Computed values

Li2Mn2O3 (space group I-4m2) was studied in HSE06 hybrid DFT, where its computed electronic band gap equals 3.1 eV.